Simulation summary

1. monoclinic CsMg4B3N6 in P21/c, no. 14: HSE06 calculated least direct gap 3.77 eV
2. tetragonal ZnPdO2 in P42/mmc, no. 131: HSE06 calculated least direct gap 2.54 eV, calculated band gap with spin-orbit coupling 2.03 eV, density 6.92 g/cm³, energy above competing phases 41 meV/atom
3. Ag2SiO3 in C2/c: HSE06 calculated least direct gap 3.15 eV, calculated band gap with spin-orbit coupling 2.91 eV
4. rhombohedral SrPt4P6 in R-3, no. 148: HSE06 calculated least direct gap 1.51 eV, calculated band gap with spin-orbit coupling 1.26 eV
5. orthorhombic lead pyroarsenate (Pb2As2O7) in Imma, no. 74: HSE06 calculated least direct gap 2.47 eV
6. K2Ba3Hf2O5ClF5 in P4mm: HSE06 calculated least direct gap 5.33 eV
7. cubic aluminum phosphide: r2SCAN calculated least direct gap 3.91 eV; vs experiment: smallest direct gap = 3.63 eV (zincblende, 4 K, optical)
8. Bi3SbS6 in Pmc21: r²SCAN+rVV10 calculated least direct gap 1.51 eV
9. rhombohedral KScSe2 in R-3m, no. 166: HSE06 calculated least direct gap 3.11 eV, calculated band gap with spin-orbit coupling 2.17 eV
10. tetragonal SrCa3Cu4N4 in P-42m, no. 111: HSE06 calculated least direct gap 1.25 eV, calculated band gap with spin-orbit coupling 1.21 eV
11. La2SiO5 in P21/c: HSE06 calculated least direct gap 6.31 eV
12. tetragonal SnGe3 in I-42d, no. 122: HSE06 calculated least direct gap 0.22 eV, density 5.44 g/cm³